First-principles data

| Crystal | Symmetry | Functional | Largest spin moment on one atom [μB] |
|---|---|---|---|
| K2MoOF5 | I4mm | GGA-PBEsol | 0.503 |